Simulation summary

We ran r2SCAN+rVV10 on the reaction phenol → OPh* + H* (by O-H scission) on amorphous Al2O3 with 7.2 OH per nm² (1.11 nm² cell) (remark: one patch of a glass that a learned potential made; the slab has a lower form) and found that its q$_{B}$(reacting Al, TS) from Bader charge analysis is 2.60 e and its q$_{B}$(reacting H, TS) from Bader charge analysis is 0.62 e.